Within PBE+D3(BJ), a two-dimensional structure of VNbSe4 (space group P2/m, No. 10) (1L) is found to have a work function of 4.96 eV. The neutral point defect Ga_{Al} in Ga2AlPAs2 (space group Imm2, No. 44) (30 atoms per supercell, pure elements as reference) was studied in PBEsol+D3 (remark: doubtful: it includes the strain energy of another functional's geometry), where its E_form equals 0.29 eV. When bulk MgGeP2 (sphalerite, F-43m) is measured, the band gap is 2.0 eV. The (110) surface of MgGeP2 (space group I-42d) (4.1 Å film) was studied in HSE06@PBE, where its calculated smallest valence-to-conduction band gap at the same k-point equals 2.154 eV. The (11-20) surface of PtSeTe (space group P3m1) (7.8 Å film) was studied in PBE, where its surface energy γ equals 0.77 J/m².